compound, symmetry, case, functional, computed band gap [eV]
AtNZr, No. 59, -, DD-r2SCANH, 1.8
In3Se2, Fdd2, "(100) surface, 9.1 Å film", HSE06, 0.0